Simulation summary

GGA-PBEsol run on AuHf4GeN2 (space group P-6m2) finished: calculated E_gap = 0.00 eV
r²SCAN run on RuCu2Al3 (space group P-3m1) finished: calculated E_gap = 0.00 eV
PET-OMAD-S (machine-learned potential) run on TiSc2SrO6 (space group P-3m1) finished: bulk modulus K = 151 GPa
optB88-vdW run on CdLi2GeBr6 (space group R3) finished: bulk modulus K = 28 GPa